formula  space group  system  theory  electronic density of states near the Fermi level (within about 0.2 eV) [states/eV per atom]
trigonal NbTaHfC$_{3}$  P3m1  (11$\bar{2}$0) biaxial strain, ε = +2.4%  TPSS  0.299